Computed values

Task: estimate the DFT (r2SCAN) result for Nb2CS2 (space group Cmmm).
Answer: density 4.86 g/cm³, energy above competing phases 361 meV/atom, cohesive energy 5.96 eV/atom and states at Fermi level 0.30 per eV per atom

Q: What does r2SCAN+U give for terbium cobaltite (space group Pnma)?
A: The density is 8.58 g/cm³.

Task: estimate the DFT (r2SCAN) result for Ta3Cd4SbO14 (space group R-3m).
Answer: density 7.96 g/cm³, energy above competing phases -4 meV/atom and cohesive energy 5.44 eV/atom

Q: What does DFT (r2SCAN) give for Pt3Y4Ca (space group I4/mcm)?
A: The density is 8.38 g/cm³, the energy above competing phases is 42 meV/atom, the cohesive energy is 5.47 eV/atom and the states at Fermi level is 0.58 per eV per atom.

Task: estimate the DFT (r2SCAN) result for Nb24O25 (space group P4/mmm).
Answer: density 7.20 g/cm³, energy above competing phases 48 meV/atom, cohesive energy 6.81 eV/atom and states at Fermi level 0.33 per eV per atom

Q: What does DFT (r2SCAN) give for SnY2Te (space group R-3m)?
A: The density is 5.82 g/cm³, the energy above competing phases is 10 meV/atom, the cohesive energy is 4.71 eV/atom and the states at Fermi level is 0.15 per eV per atom.

Q: What does DFT (r2SCAN) give for Ca2Zr10Bi2N5 (space group I-4m2)?
A: The density is 6.75 g/cm³, the energy above competing phases is 22 meV/atom, the cohesive energy is 6.00 eV/atom and the states at Fermi level is 0.47 per eV per atom.

Q: What does DFT (r2SCAN) give for Pt5TiSi (space group I4/mmm)?
A: The density is 16.39 g/cm³, the energy above competing phases is 27 meV/atom, the cohesive energy is 6.27 eV/atom and the states at Fermi level is 0.21 per eV per atom.